Computed values

Formula & Symmetry & Case & Theory & Density of electronic states g(E) within roughly 0.4 eV on either side of the Fermi level [states/eV per atom] \\
\hline
Nb6InPt & Pm-3 & 1 + 1 superlattice & rev-vdW-DF2 & 1.146 \\
ordered In$_{0.5}$Ga$_{0.5}$Sb & C222, #21 & - & DFT-PBEsol & 0.394 \\